{"compound": "a-TiO₂ with chemisorbed Mo(NtBu)2(NMe2) (OH: 4.1 nm⁻², bound through O, formed from Mo(NtBu)2(NMe2)2 + O-H* with HNMe2 released)", "system": "reaction Mo(NtBu)2(NMe2)* + H2 → MoH(NtBu)2* + HNMe2 (with further changes of bonds), A = 1.46 nm² per cell", "method": "optB88-vdW//r2SCAN+rVV10", "remark": "not checked against measurements; one patch of a glass that a learned potential made; other bonds change too; the precursor's own reaction is doubtful", "activation barrier (from the adsorbed state) [eV]": 0.50, "transition-state energy (relative to the separated reactants) [eV]": 0.37, "reaction energy (from the separated reactants to the adsorbed products) [eV]": -0.58, "reaction energy (from the separated reactants to the separated products) [eV]": 0.52, "desorption energy of the gaseous product [eV]": 1.10}
{"compound": "bare (100) face of TiN", "system": "reaction C8H17S* → C8H16 + SH* at a full inhibitor layer of 1-octanethiol (bound by OctSH → C8H17S* + ½ H2; 5.6 per nm²), A = 1.78 nm² per cell", "method": "rev-vdW-DF2//r2SCAN+rVV10", "remark": "r2SCAN+rVV10 missed its lab check on layers' densities and losses", "activation barrier [eV]": 2.91, "reaction energy (to the adsorbed products) [eV]": 1.25, "reaction energy (to the separated products) [eV]": 1.68, "desorption energy of the gaseous product [eV]": 0.43}
{"compound": "(0001) surface of wurtzite CoO bearing 5.7 bridging OH groups per square nanometre, representing cobalt native oxide", "system": "reaction MoCl5 → MoCl4* + Cl* at a full inhibitor layer of 3-hexyne (bound by hexyne + H* → C6H11*; 2.8 per nm²), A = 1.40 nm² per cell", "method": "optB88-vdW//r2SCAN+rVV10", "remark": "not checked against measurements; from a constrained structure, not a true saddle; its electronic state is in doubt; the adsorbed precursor is ionized, so this holds only at about one per cell; this method nearly closes the oxide's gap", "activation barrier (from the adsorbed state) [eV]": 1.54}
{"compound": "amorphous HfO2 with 6.7 F per nm²", "system": "reaction MoO2Cl2 → MoO2Cl* + Cl*, 1.19 nm² cell", "method": "optB88-vdW//r2SCAN+rVV10", "remark": "r2SCAN+rVV10 missed its lab check on barriers; includes a rearrangement of the surface; one patch of a glass that a learned potential made; the slab has a lower form", "activation barrier (from the adsorbed state) [eV]": 1.27}
{"compound": "dimerized (100) face of Si₀.₅Ge₀.₅ (2×1 reconstruction, every dimer atom singly H-terminated)", "system": "reaction Ge-H* + SiCl4 → Ge-SiCl3* + HCl, A = 1.22 nm² per cell", "method": "r2SCAN+rVV10", "remark": "this method missed its lab check on barriers; one random arrangement of the alloy; other bonds change too", "activation barrier (from the adsorbed state) [eV]": 1.88, "transition-state energy (relative to the separated reactants) [eV]": 1.56}
{"compound": "clean (110) surface of tungsten", "system": "reaction CH3S* + H2 → MeSH + H* at a full inhibitor layer of methanethiol (bound by MeSH → CH3S* + ½ H2; 8.1 per nm²), A = 1.48 nm² per cell", "method": "RPBE//r2SCAN+rVV10", "remark": "r2SCAN+rVV10 missed its lab check on layers' densities and losses; a higher saddle may lie on the way", "activation barrier (from the adsorbed state) [eV]": 1.57, "transition-state energy (relative to the separated reactants) [eV]": 1.64}
{"compound": "clean (0001) surface of cobalt", "system": "reaction CoCp2 → C10H9Co* + H* (by C-H scission; CoCp2 = bis(cyclopentadienyl)cobalt) at a full inhibitor layer of acetic acid (bound by AcOH → C2H3O2* + ½ H2; 6.8 per nm²), less one molecule per cell,, A = 1.47 nm² per cell", "method": "optB88-vdW//r2SCAN+rVV10", "remark": "not checked against measurements; its electronic state is in doubt; the inhibitors move aside, over an unknown barrier", "activation barrier (from the adsorbed state) [eV]": 1.30}
{"compound": "Ru(0001) + (2×2)-O_hcp at θ = 1/4", "system": "reaction Hf(OtBu)4 → Hf(OtBu)3* + OtBu* (Hf(OtBu)4 = tetrakis(tert-butoxo)hafnium), A = 1.76 nm² per cell", "method": "rev-vdW-DF2//r2SCAN+rVV10", "remark": "r2SCAN+rVV10 missed its lab check on barriers; includes a rearrangement of the surface; the saddle covers only part of the step; the saddle may be that of another motion", "activation barrier (from the adsorbed state) [eV]": 0.33}
{"compound": "β-Si₃N₄(0001) with a mixed termination of Si-H at 6.0 nm⁻² and NH at 6.0 nm⁻²", "system": "reaction Si-H* + HfCp(NMe2)3 → Si-NMe2* + HfH(C5H5)(NMe2)2 (HfCp(NMe2)3 = (cyclopentadienyl)tris(dimethylamido)hafnium), A = 1.50 nm² per cell", "method": "optB88-vdW//r2SCAN+rVV10", "remark": "r2SCAN+rVV10 missed its lab check on barriers", "activation barrier (from the adsorbed state) [eV]": 1.77, "transition-state energy (relative to the separated reactants) [eV]": 0.84}
{"compound": "OH- and H-passivated Si(100)-(2×1) with one of each on every dimer and the OH groups lined up on a single side of the row", "system": "reaction O-H* + Ru(dmbd)(CO)3 → O-Ru(CO)3(dmbd·H)* (Ru(dmbd)(CO)3 = tricarbonyl(2,3-dimethylbutadiene)ruthenium), A = 1.18 nm² per cell", "method": "HSE06-D3(BJ)//r2SCAN+rVV10", "remark": "r2SCAN+rVV10 missed its lab check on barriers; the saddle may be that of another motion", "activation barrier (from the adsorbed state) [eV]": 1.36, "transition-state energy (relative to the separated reactants) [eV]": 0.63}
{"compound": "a-Ta₂O₅ with chemisorbed Mo(NtBu)2(NMe2) (OH: 4.7 nm⁻², bound through O, formed from Mo(NtBu)2(NMe2)2 + O-H* with HNMe2 released)", "system": "reaction Mo(NtBu)2(NMe2)* + H2 → MoH(NtBu)(NHtBu)(NMe2)*, A = 1.27 nm² per cell", "method": "optB88-vdW//r2SCAN+rVV10", "remark": "not checked against measurements; one patch of a glass that a learned potential made; the reference surface relaxed to a lower form; the slab has a lower form", "activation barrier (from the adsorbed state) [eV]": 1.51, "transition-state energy (relative to the separated reactants) [eV]": 1.43, "reaction energy (from the separated reactants to the adsorbed products) [eV]": -0.07}
{"compound": "AlN(0001), with NH2 on three in four of the top Al atoms and NH3 on the rest, carrying the product of Ru(PhEt)(Et-chd) → Ru(PhEt)* + Et-chd", "system": "reaction Ru(PhEt)* + H2 → Ru(H2)* + PhEt (with the co-reactant's H-H bond parted), A = 1.00 nm² per cell", "method": "optB88-vdW//r2SCAN+rVV10", "remark": "not checked against measurements; a higher saddle may lie on the way; a lower path may exist; includes a rearrangement of the surface; the polar slab has an unscreened field; the precursor's own reaction is doubtful", "activation barrier (from the adsorbed state) [eV]": 0.86}
{"compound": "Ge(100)-(2×1), with one H on each dimer atom", "system": "reaction Ge-H* + PH2(tBu) → Ge-tBu* + PH3 (PH2(tBu) = (tert-butyl)phosphine), 1.28 nm² cell", "method": "r2SCAN+rVV10", "remark": "this method missed its lab check on barriers; from a constrained structure, not a true saddle", "activation barrier (from the adsorbed state) [eV]": 2.07, "transition-state energy (relative to the separated reactants) [eV]": 1.73}
{"compound": "amorphous SiO2 with 4.1 F per nm²", "system": "reaction RuCp2 → Ru(C5H5)* + C5H5* (opening one of the surface's Si-O bonds; RuCp2 = bis(cyclopentadienyl)ruthenium), 1.45 nm² cell", "method": "HSE06-D3(BJ)//r2SCAN+rVV10", "remark": "r2SCAN+rVV10 missed its lab check on barriers; one patch of a glass that a learned potential made; the slab has a lower form", "activation barrier (from the adsorbed state) [eV]": 3.51, "transition-state energy (relative to the separated reactants) [eV]": 2.78}
{"compound": "clean (111) surface of copper", "system": "reaction C6H9* + H2O → BuCCH + OH* at a full inhibitor layer of 1-hexyne (bound by BuCCH → C6H9* + ½ H2; 6.1 per nm²), A = 1.48 nm² per cell", "method": "optB88-vdW//r2SCAN+rVV10", "remark": "r2SCAN+rVV10 missed its lab check on layers' densities and losses; includes a rearrangement of the surface", "activation barrier (from the adsorbed state) [eV]": 0.91}
{"compound": "amorphous InGaZnO₄ with 6.9 OH/nm²", "system": "reaction O-H* + RuCp2 → O-Ru(C5H5)* + CpH (RuCp2 = bis(cyclopentadienyl)ruthenium), A = 1.16 nm² per cell", "method": "rev-vdW-DF2//r2SCAN+rVV10", "remark": "r2SCAN+rVV10 missed its lab check on barriers; one patch of a glass that a learned potential made; the slab has a lower form", "activation barrier (from the adsorbed state) [eV]": 1.84, "transition-state energy (relative to the separated reactants) [eV]": 0.99}
{"compound": "bare β-Mo2N(001)", "system": "reaction Hf(NMe2)4 → C8H23HfN4* + H* (by C-H scission, on the surface's metal atoms; Hf(NMe2)4 = tetrakis(dimethylamido)hafnium), A = 1.44 nm² per cell", "method": "optB88-vdW//r2SCAN+rVV10", "remark": "r2SCAN+rVV10 missed its lab check on barriers; its electronic state is in doubt; r2SCAN+rVV10's magnetism here may be an artefact; the slab has a lower form", "activation barrier (from the adsorbed state) [eV]": 0.63, "transition-state energy (relative to the separated reactants) [eV]": -3.00}
{"compound": "clean (110) surface of molybdenum", "system": "reaction MoF6 → MoF5* + F* at a full inhibitor layer of aniline (bound by aniline → C6H6N* + ½ H2; 2.6 per nm²), A = 1.54 nm² per cell", "method": "rev-vdW-DF2//r2SCAN+rVV10", "remark": "not checked against measurements; the adsorbed precursor is ionized, so this holds only at about one per cell; the inhibitors move aside, over an unknown barrier", "activation barrier (from the adsorbed state) [eV]": 1.37}
{"compound": "bare cubic TaN(100), distorted", "system": "reaction Ru(EtCp)(NC4H4) → Ru(EtCp)* + NC4H4* (Ru(EtCp)(NC4H4) = (ethylcyclopentadienyl)(pyrrolyl)ruthenium), 1.54 nm² cell", "method": "rev-vdW-DF2//r2SCAN+rVV10", "remark": "r2SCAN+rVV10 missed its lab check on barriers; a higher saddle may lie on the way; a structure isn't fully relaxed; its electronic state is in doubt; the adsorbed molecule has a nearly broken bond; the ideal slab's distortion is peculiar to this cell", "activation barrier (from the adsorbed state) [eV]": 0.39}
{"compound": "4H-SiC(0001), with one H on each top Si atom", "system": "reaction Si-H* + Ru(PhEt)(Et-chd) → Si-Ru(Et-chd)(PhEt·H)* (Ru(PhEt)(Et-chd) = (1-ethyl-1,4-cyclohexadiene)(ethylbenzene)ruthenium), 0.98 nm² cell", "method": "rev-vdW-DF2//r2SCAN+rVV10", "remark": "r2SCAN+rVV10 missed its lab check on barriers; a higher saddle may lie on the way; a lower path may exist; crowded by its periodic images; on the hexagonally stacked one of this polytype's two terraces", "activation barrier (from the adsorbed state) [eV]": 2.57}
{"compound": "hydroxylated m-ZrO₂(1̄11) surface (4.5 bridging OH/nm²)", "system": "reaction Ru(acac)2(CO)2 → RuC12H14O6* (in which its C bonds to the surface's O; Ru(acac)2(CO)2 = bis(acetylacetonato)dicarbonylruthenium), A = 1.33 nm² per cell", "method": "optB88-vdW//r2SCAN+rVV10", "remark": "r2SCAN+rVV10 missed its lab check on barriers; crowded by its periodic images; includes a rearrangement of the surface; the adsorbed molecule has a nearly broken bond; the saddle may be that of another motion", "activation barrier (from the adsorbed state) [eV]": 2.85}
{"compound": "amorphous Al2O3 with 7.2 OH per nm²", "system": "reaction C8H11O2Si* + H2 → C8H12O2Si + H* at a full inhibitor layer of trimethoxy(phenyl)silane (bound by SiPh(OMe)3 + H* → SiC8H11O2* + CH4O; 1.8 per nm²), 1.11 nm² cell", "method": "HSE06-D3(BJ)//r2SCAN+rVV10", "remark": "r2SCAN+rVV10 missed its lab check on layers' densities and losses; a higher saddle may lie on the way; one patch of a glass that a learned potential made; the slab has a lower form", "activation barrier (from the adsorbed state) [eV]": 2.01, "transition-state energy (relative to the separated reactants) [eV]": 1.90}
{"compound": "hydroxylated rutile-type SnO₂(110) with 4.7 μ1-OH and 4.7 μ2-OH per nm²", "system": "reaction O-H* + HfCl4 → O-HfCl3* + HCl, A = 1.29 nm² per cell", "method": "r2SCAN+rVV10", "remark": "this method missed its lab check on barriers; sensitive to the slab's thickness", "activation barrier (from the adsorbed state) [eV]": 0.88, "transition-state energy (relative to the separated reactants) [eV]": -1.03}
{"compound": "CoSi₂(111) terminating in a Si-Co-Si sandwich layer, without adsorbates", "system": "reaction aniline → NHPh* + H* (by N-H scission), A = 1.10 nm² per cell", "method": "rev-vdW-DF2//r2SCAN+rVV10", "remark": "r2SCAN+rVV10 missed its lab check on barriers", "activation barrier (from the adsorbed state) [eV]": 0.92, "transition-state energy (relative to the separated reactants) [eV]": -0.12}